With DFT (r2SCAN), we obtain for Ni2LaSi in No. 166 a net magnetic moment of 0.0 μB per atom.

With DFT (r2SCAN), we obtain for Ga2Mg2Se5 in No. 44 a net magnetic moment of 0.0 μB per atom.

Calculations on SrAg2O2 in I41/amd with DFT (r2SCAN) yield a net magnetic moment of 0.0 μB per atom.

With DFT (r2SCAN), we obtain for RbGeBr3 in No. 33 a net magnetic moment of 0.0 μB per atom.

Calculations on Zn6GeO8 in Fm-3m with DFT (r2SCAN) yield a net magnetic moment of 0.0 μB per atom.

With DFT (PBE), we obtain for RuWY2B4 in No. 31 a net magnetic moment of 0.0 μB per atom.

With hybrid DFT (HSE06), we obtain for TlCaF3 in Pm-3m a net magnetic moment of 0.0 μB per atom.

Calculations on TaHS in No. 166 with DFT (r2SCAN) yield a net magnetic moment of 0.0 μB per atom.

Calculations on ReMoO6 in No. 123 with DFT (r2SCAN) yield a net magnetic moment of 0.0 μB per atom.

With DFT (r2SCAN), we obtain for TiThBa2O6 in No. 148 a net magnetic moment of 0.0 μB per atom.

With DFT (r2SCAN), we obtain for CaRhSi2P in I4mm a net magnetic moment of 0.0 μB per atom.

With optB86b-vdW, we obtain for AsTe3 in No. 166 a net magnetic moment of 0.0 μB per atom.

With DFT (r2SCAN), we obtain for Ti2O3F2 in No. 65 a net magnetic moment of 0.0 μB per atom.

With r²SCAN+D4, we obtain for příbramite (CuSbSe2) in No. 62 a net magnetic moment of 0.0 μB per atom.

Calculations on BaTeI in No. 129 with r²SCAN+rVV10 yield a net magnetic moment of 0.0 μB per atom.

Calculations on CrAuS2 in No. 166 with r²SCAN+rVV10 yield a net magnetic moment of 0.0 μB per atom.